{"compound": "Pb₄Sn₂S₂Te₃Se", "space_group": "C2", "method": "AM05", "remark": "doubtful: the cell and its end members may not have kept one structure", "ΔE_mix vs. Imm2 Pb₂SnSSe₂ and Imm2 Pb₂SnSTe₂ [meV per atom]": 7.735}